At the r2SCAN+rVV10 level, a (100)-oriented surface of RhHg₂ in P4/mmm shows a γ_surf of 1.20 J/m2.

At the DFT (r2SCAN) level, a (112)-oriented surface of AcTh₂NbO₈ in I4̄2m shows a γ_surf of 0.99 J/m2.

According to DFT (r2SCAN), a (011)-oriented surface of Sr₂Ag₅Sn₃ in Ibam has a γ_surf of 0.72 J/m2.

At the DFT (r2SCAN) level, a (001)-oriented surface of MnP-type NiSi in Pnma (ISPIN = 1) shows a γ_surf of 1.91 J/m2.

According to DFT (r2SCAN), the (101) surface of Al15Ti8IrO40 in P1 has a γ_surf of 1.39 J/m2.

At the DFT (r2SCAN) level, a (001)-oriented surface of Hf₇ZrO₁₆ in I4̄m2 shows a γ_surf of 1.40 J/m2.

According to DFT (r2SCAN), a (210)-oriented surface of KInH₄ in Pnma has a γ_surf of 0.13 J/m2.

According to DFT (r2SCAN), a (210)-oriented surface of Ti₆Co₈Be₁₅ in Fm3̄m has a γ_surf of 2.60 J/m2.